Simulation summary

We ran r²SCAN+rVV10//rev-vdW-DF2 on the surface reaction CH2C(O)O* + O* ⟶ CHC(O)O* + OH* on the Mo(110) slab (remark: not checked against measurements) and found that its reaction energy (each species adsorbed separately) is 1.20 eV.
When the reaction Ru(acac)2(CO)2 → Ru(acac)2(CO)* + CO* (Ru(acac)2(CO)2 = bis(acetylacetonato)dicarbonylruthenium) at a full inhibitor layer of (dimethylamino)trimethylsilane (bound by SiMe3(NMe2) → SiC5H14N* + ½ H2; 1.9 per nm²) on bare ruthenium(0001) (1.57 nm² cell) is calculated with r²SCAN+rVV10 (remark: not checked against measurements; the inhibitors move aside, over an unknown barrier), the reaction energy (from the separated reactants to the adsorbed products) is -1.30 eV.